DFT results

Q: What does LDA give for Fe2CoPd (space group Pmmm, #47)?
A: The DOS within ~0.2 eV of EF is 1.065 states/eV per atom, the average vF is 2.748 10⁵ m/s, the spin polarization P close to the Fermi level is -63.30 % and the largest atomic spin magnetic moment is 2.665 Bohr magnetons.